Computed values

[DFT-r2SCAN] a-InGaZnO (In:Ga:Zn = 2:1:3), In atom (with a share of the trapped electrons; neighbours O at 2.10, 2.16, 2.18 and 2.20 Å; nearest metal Zn at 3.10 Å; 1.94 Å from the defect) at an O vacancy (charge 0; the missing O was bonded to 3 In and 1 Zn; nearest metals Zn at 1.9 Å, In at 1.9 Å, In at 2.1 Å, In at 2.3 Å and Ga at 3.3 Å) (remark: a learned potential made the glass): number of s electrons gained within the atom's sphere on introducing the defect = 0.06